3C-SiC (F-43m), Li on Si's site, neutral, 3 unpaired electrons, 1e20 defects/cm³ by r2SCAN + T-matrix and Boltzmann transport (remark: this method missed its lab check; leaves out scattering by the defect's spin or reorientation; may not be converged in the phonon mesh; the change in the bonds probably reaches beyond the atoms calculated) → lattice thermal conductivity κ$_{L}$ at 300 K in the mass-only approximation for defect scattering 412 W/m·K, lattice thermal conductivity κ$_{L}$ at 300 K including only the force-constant perturbation of the defect 218 W/m·K